Simulation summary

According to RPBE//rev-vdW-DF2, H loss from cyclo[C(CHCH3)CHCHCHCH]* to the surface, giving cyclo[C(CHCH2)CHCHCHCH]* + H*, on Rh(100) has an activation barrier from the adsorbed reactant of 0.58 eV and an energy of the transition state relative to the gas-phase reactant of -1.51 eV.